Within HSE06 hybrid DFT, a neutral Cu monovacancy in Au1 Cu1 In4 (No. 123) (relative to the pure elements, supercell of 24 atoms) (remark: doubtful: it includes the strain energy of another functional's geometry) is found to have a defect formation enthalpy ΔHf of 0.6 eV.

A neutral Sn antisite on the Se site in rocksalt SnSe (32-atom supercell, Sn-rich conditions) was studied in r2SCAN meta-GGA, where its defect formation enthalpy ΔHf equals 1.1 eV.

A neutral Zn antisite on the La site in Cu2 La1 Zn2 (No. 139) (relative to the pure elements, supercell of 25 atoms) was studied in DFT (PBEsol), where its defect formation enthalpy ΔHf equals 2.5 eV.

Within HSE06 hybrid DFT, a neutral H interstitial defect in Hf1 O9 Sr3 V2 (No. 164) (relative to the pure elements, supercell of 30 atoms) (remark: doubtful: it includes the strain energy of another functional's geometry) is found to have a defect formation enthalpy ΔHf of 3.0 eV.